{"compound": "4H-SiC", "space_group": "P63mc", "system": "C on Si's site next to P on Si's site, 4H polytype, charge +1, on the Si site with 4 C at 1.88 to 1.89 Å", "method": "DFT (r2SCAN)", "remark": "such values missed their lab check", "initial-state C 1s BE shift vs. pristine bulk (one atom, 1.0 Å from defect center) [eV]": 2.01, "initial-state C 1s BE shift vs. pristine bulk (one atom, 1.5 Å from defect center) [eV]": 4.11, "ΔE_B(C 1s) relative to the perfect crystal (initial state, mean of 2 atoms 2.3 Å from the defect centre) [eV]": 1.16, "ΔE_B(C 1s) relative to the perfect crystal (initial state, mean of 2 atoms 2.4 Å from the defect centre) [eV]": 1.15, "initial-state C 1s BE shift vs. pristine bulk (one atom, 3.0 Å from defect center) [eV]": 1.18, "initial-state C 1s BE shift vs. pristine bulk (one atom, 3.2 Å from defect center) [eV]": 1.32}